r²SCAN ΔSCF on HSE06 geometries predicts that a Si atom (bonded to 1 H at 1.47 Å, 2 O at 1.62 to 1.75 Å and 1 Si at 2.32 Å; bonded to the added H; 0.2 Å into the Si from the interface) at interstitial H (charge +1; 0.4 Å into the amorphous SiO2 from the interface) in a stack of SiO2 on Si(001) under 1.5% biaxial tension (remark: atoms' shifts narrowly missed their lab check; one small model of the interface; includes a wider rearrangement of the stack; the frozen core made Si's shifts 12% too large in test molecules) has a core-level Si 2p binding-energy shift (relative to the mean line inside the Si without the defect) of 2.78 eV. r²SCAN ΔSCF gives the As-Pt pair (As_{Si}–Pt_{Si}) in diamond cubic silicon (charge +1, atom: Si with 3 Si at 2.34 to 2.36 Å and 1 As at 2.40 Å, 2.4 Å from the defect) (remark: such values missed their lab check; one k-point can split like atoms by about 0.3 eV; the frozen core may make Si's shifts 10 to 20% too large) a core-level Si 2p binding-energy shift (relative to the perfect crystal) of 0.61 eV, an initial-state part of the Si 2p shift (relative to the perfect crystal) of 0.65 eV and a final-state (screening) part of the Si 2p shift (relative to the perfect crystal) of -0.04 eV. HSE06 ΔSCF predicts that a Si atom (bonded to 4 C at 1.84 to 1.99 Å; bonded to the added C; 3.2 Å into the 4H-SiC from the interface at the Si face (0001) of 4H-SiC) at interstitial C (charge +2; 4.2 Å into the 4H-SiC from the interface at the Si face (0001) of 4H-SiC) in a stack of SiO2 on the (0001) and (000-1) surfaces of 4H-SiC (remark: atoms' shifts narrowly missed their lab check; one small model of the interface; the frozen core made Si's shifts 12% too large in test molecules) has a core-level Si 2p binding-energy shift (relative to the mean line inside the 4H-SiC without the defect) of 1.63 eV.